Simulation summary

MgZrZn$_2$(110) slab (P4/mmm), 8.7 Å film | DFT (PBEsol) | work function Φ: 3.87 eV
Y$_4$ZnAl, (101)-oriented film, about 10 Å thick, with Sc for the outermost Y | DFT (PBEsol) | work function Φ: 3.22 eV
NbCr$_2$Se$_6$, neutral Se vacancy defect (next to 1 Cr and 2 Nb) in a sheet, 27-atom cell | DFT-LDA (remark: doubtful) | work function Φ: 5.53 eV
Co4ZnAl5 (P4/mmm), (110) surface, 4.0 Å film | vdW-DF | work function Φ: 4.47 eV
K2IrO4 (C2/m), (001) surface, 17.4 Å film | BEEF-vdW (remark: doubtful: the run may have ended in a false, metastable or unconverged electronic or spin state) | work function Φ: 3.26 eV
Sn$_3$AsTe$_2$(110) slab (I4/mmm), 6.1 Å film | DFT (PBEsol) | work function Φ: 4.38 eV
orthorhombic nickel germanide(001) slab, 11.5 Å film | DFT-LDA | work function Φ: 4.42 eV
Ti$_5$Zn$_2$Al(100) slab (I4/mmm), 9.9 Å film | DFT (PBEsol) | work function Φ: 3.99 eV